zirconium titanium palladium silicide (Zr₂TiPdSi₄) (space group Pm, #6), ε_biax = +2.4% in the (010) plane by PBE => density of states within about 0.2 eV of the Fermi energy 0.561 states/eV per atom